{"formula": "junction between InP and In₀.₅₆₂₅Ga₀.₄₃₇₅As₀.₈₇₅P₀.₁₂₅ on a (001) InP substrate", "xc": "HSE06 + spin-orbit coupling", "electron barrier from InP into In₀.₅₆₂₅Ga₀.₄₃₇₅As₀.₈₇₅P₀.₁₂₅ [eV]": -0.271, "hole barrier from InP into In₀.₅₆₂₅Ga₀.₄₃₇₅As₀.₈₇₅P₀.₁₂₅ [eV]": -0.406, "calculated Eg(InP) [eV]": 1.384, "calculated Eg(In₀.₅₆₂₅Ga₀.₄₃₇₅As₀.₈₇₅P₀.₁₂₅) [eV]": 0.707}
{"formula": "a-ZrO₂ covered by largely disordered Ba₃Zr, with 7 interfacial O atoms per nm²", "xc": "r²SCAN with HSE06 band edges", "remark": "a learned potential made the glass; doubtful", "p-type Schottky barrier height [eV]": 4.372}
{"formula": "C2/m Ni3Sn4(001) on P4/mmm TiAlN2(001) [rock salt (100)]", "xc": "r²SCAN+rVV10", "ideal work of separation (W_sep) [J m⁻²]": 2.23, "shortest interfacial contact distance [Å]": 1.98, "work function of Ni₃Sn₄ minus that of TiAlN₂ [eV]": 2.74}
{"formula": "a-Al₀.₆Sc₀.₄O₁.₅/GaN gate stack", "xc": "r²SCAN with hybrid band edges", "remark": "a learned potential made the glass", "valence band offset (barrier for holes) [eV]": 1.214}
{"formula": "P21/c Pt5Se4(001) on P-4m2 InGaSb2(100) [zincblende (110)]", "xc": "r²SCAN+rVV10", "shortest interfacial contact distance [Å]": 2.63, "dipole potential step across the interface [eV]": 0.63}
{"formula": "Sn on top of CdSe(0001̄)", "xc": "r²SCAN with HSE06 band edges", "remark": "this method failed a lab check: a barrier's change between two contacts on one III–V crystal; this method failed a lab check: a barrier's change between two nitrides or other such compounds on Si or Ge", "n-type Schottky barrier height [eV]": -0.20, "p-type Schottky barrier height [eV]": 1.61}
{"formula": "NiS(101̄1) on top of RbPrSe₂(101̄4)", "xc": "r²SCAN+rVV10", "shortest interfacial contact distance [Å]": 2.36, "dipole potential step across the interface [eV]": 1.68}
{"formula": "interstitial Cl at the NiSi(101)/Si(111) interface", "case": "1.95×10¹⁴ cm⁻²", "xc": "HSE06", "remark": "another sort of site lies lower; a lone dopant may differ; an idealized interface; the same calculation in r2SCAN failed its lab check", "energy change on moving the impurity from bulk silicon to the interface [eV]": -2.28, "ΔE_seg (NiSi bulk → interface) [eV]": -4.64, "energy to move the dopant from the silicon interior to the NiSi interior [eV]": 2.37, "dopant-induced shift of the electron Schottky barrier [eV]": 0.27}
{"formula": "R-3m Bi(0001) on Fd-3m Si(111)", "xc": "r²SCAN+rVV10 with HSE06 band edges", "remark": "this method failed a lab check: a barrier's change between two metals on one substrate", "n-type Schottky barrier height [eV]": 0.71, "p-type Schottky barrier height [eV]": 0.41}
{"formula": "crystalline TiZrC2 on amorphous HfO2", "xc": "r2SCAN", "remark": "a learned potential made the glass", "separated-electrode WF [eV]": 3.995, "W_sep (unrelaxed) [J m⁻²]": 1.833}
{"formula": "Fd-3m MgCu2(111) on P6/mmm NdGa2(0001)", "xc": "r²SCAN+rVV10", "ideal work of separation (W_sep) [J m⁻²]": 2.63, "shortest interfacial contact distance [Å]": 2.53, "work function of MgCu₂ minus that of NdGa₂ [eV]": 0.15}
{"formula": "Ti₂Pd₃ on top of 4H-SiC(0001)", "xc": "r²SCAN with HSE06 band edges", "remark": "this method failed its lab check", "n-type Schottky barrier height [eV]": 1.51, "p-type Schottky barrier height [eV]": 1.63}
{"formula": "CuZn(110) on YF3(010) (β-YF3 structure)", "xc": "r²SCAN+rVV10", "remark": "this method failed a lab check: a work of adhesion's change between two substrates", "separation work [J m⁻²]": 0.34, "effective work of adhesion min(W_sep, 2γ_metal) [J m⁻²]": 0.34, "contact angle θ [°]": 142}
{"formula": "monolayer MoTe₂ stacked on monolayer MoSe₂", "xc": "r²SCAN+rVV10 with HSE06 band edges", "remark": "this method failed a lab check: barrier for holes", "hole barrier from MoSe₂ into MoTe₂ [eV]": -0.473}
{"formula": "ZrH on top of GaN(0001̄)", "xc": "r2SCAN", "interfacial energy σ [J m⁻²]": -0.22}
{"formula": "amorphous Al2Sr2O5 on 4H-SiC", "xc": "r²SCAN with hybrid band edges", "remark": "a learned potential made the glass; this method failed a lab check: barrier for electrons", "conduction band offset (barrier for electrons) [eV]": 0.738}